Simulation summary

Formula & Case & Theory & Remark & Result \\
\hline
hydroxyl-terminated beta-Ga$_{2}$O$_{3}$ (010) surface carrying 5.8 OH/nm² at terminal sites and 5.8 OH/nm² at bridging sites & surface Ga atom (bonded to 5 O, and to O of the adsorbate; 1.8 Å below the adsorbate-free surface's top heavy atom) beside reacted acetylacetone (enol) (split into C5H7O2 (on Ga) and H (on O)), at a coverage of 0.73/nm² & HSE06 ΔSCF on r²SCAN+rVV10 geometries & its lab check passed, but had no case like this; other products may be lower & Ga 2p3/2 chemical shift referenced to the substrate's own Ga 2p3/2 line -0.13 eV \\
bare Ir(111) & Ga atom (in C2H5Ga; bonded to C, and to 3 Ir of the surface) of reacted GaEt3 (split into C2H5Ga (on Ir) and 2 × C2H5 (on Ir)), coverage 0.98 per nm² & RPBE ΔSCF on r²SCAN+rVV10 geometries & not checked against measurements; other products may be lower & ΔBE Ga 2p3/2 + φ (ref. Ga bonded to 3 C in gaseous GaEt3, φ of the adsorbate-free surface) -1.17 eV \\
amorphous InGaZnO$_{4}$ with 6.9 OH groups/nm² & surface Ga atom (bonded to 4 O, and to O of the adsorbate; 1.1 Å below the adsorbate-free surface's top heavy atom) beside the adsorbed product of the step O-MoF5* + H2O → O-MoF4(OH)* + HF (earlier: MoF6 binds at O-H and loses F as HF), at a coverage of 0.86/nm² & HSE06 ΔSCF on r²SCAN+rVV10 geometries & its lab check passed, but had no case like this; one small patch, and a learned potential made the glass; the surface is metastable, as it has a lower form; the product may have lower forms & Ga 2p3/2 chemical shift referenced to the substrate's own Ga 2p3/2 line 0.56 eV \\